Simulation summary

DFT-r2SCAN gives cleavage fracture on a (100) plane decorated with Mo_Ti substitutional defects in titanium nitride in Fm-3m, #225 (2.79 Mo per nm² or 1 per 4 primitive cells of the plane, neutral cell, cut between atomic planes 2.12 Å apart, with Ti and N outermost on both sides) (remark: not checked against measurements) a change in the relaxed work of separation per Mo atom (its segregation energy from the crystal to the new surface, negative if it embrittles) of -0.05 eV, a relative change in the relaxed work of separation (from the pure crystal's) of -0.8 % and a relaxed work of separation (both faces together) of 2.93 J/m².